Calculated properties

Formula & Symmetry & Functional & Pb-site bond length averaged over the 7 nearest neighbours [Å] \\
\hline
Ag$_{2}$PbSSiTe$_{3}$ & Cm, No. 8 & hybrid DFT (HSE06) & 3.524 \\